First-principles data

Formula & Symmetry & Functional & Result \\
\hline
Fe$_{3}$VO$_{6}$ & C2/m, monoclinic & r2SCAN+U & calculated density 4.77 g/cc; ΔE vs. competing phases 73 meV per atom; electronic density of states at the Fermi level N(E$_{F}$) 0.11 per eV per atom \\
KNO & P$\bar{1}$, triclinic & DD-r2SCANH & calculated bandgap energy 6.16 eV \\
CrVO$_{5}$ & P4/nmm, tetragonal & r2SCAN+U & calculated density 3.30 g/cc; ΔE vs. competing phases 79 meV per atom \\
Ba$_{8}$CuS & P$\bar{3}$m1, trigonal & DFT-r2SCAN & total magnetic moment per atom 0.04 μ_B/atom \\